| Compound | Case | measured | Theory | Remark | Result |
|---|---|---|---|---|---|
| Si(111)/TiN interface | - | TiN on Si: Schottky barrier for electrons 0.49 eV ((100) face, n-type, I-V), Schottky barrier for holes 0.57 eV ((111) face, p-type, I-V) | r2SCAN with HSE06 band edges | this method failed its lab check | n-type Schottky barrier 0.46 eV; p-type Schottky barrier 0.66 eV |
| largely disordered Zn$_3$La gate electrode on a-ZrO$_2$ | - | - | r2SCAN with HSE06 band edges | a learned potential made the glass; doubtful | p-type Schottky barrier 4.377 eV |
| ZnTe(001)/VZn$_3$ interface | - | - | r2SCAN with HSE06 band edges | this method failed its lab check | n-type Schottky barrier 1.39 eV; p-type Schottky barrier 0.57 eV |
| As on the shared Ge/Si sublattice at the interface of NiSi$_{0.5}$Ge$_{0.5}$(010) with Si$_{0.5}$Ge$_{0.5}$(001) | 0.81×10¹⁴ per cm² | - | r²SCAN | a nearly equal site gives another shift; the reference site may not be converged; an idealized interface; this method failed its lab check | energy of segregation to the interface from within Si$_{0.5}$Ge$_{0.5}$ -0.60 eV; energy of segregation to the interface from within NiSi$_{0.5}$Ge$_{0.5}$ -0.31 eV |
| BAs(001)/OsB$_2$ interface | - | - | r2SCAN with HSE06 band edges | this method failed its lab check | n-type Schottky barrier 1.27 eV; p-type Schottky barrier 0.49 eV |
| GaSb(001)/Ir interface | - | - | r2SCAN with HSE06 band edges | this method failed a lab check: a barrier's change between two contacts on one III–V crystal; this method failed a lab check: a barrier's change between two nitrides or other such compounds on Si or Ge | n-type Schottky barrier 0.58 eV; p-type Schottky barrier -0.04 eV |
| Si(110)/PtSi interface, with Ca segregated at the interface | - | - | r²SCAN | - | interfacial energy 0.35 J/m^2 |
| HfSe3 on HfS3 | - | - | r2SCAN+rVV10 | - | interfacial binding energy (E$_b$) 16.41 meV/Å²; d$_{int}$ 3.49 Å; potential step due to the interface dipole -0.01 eV |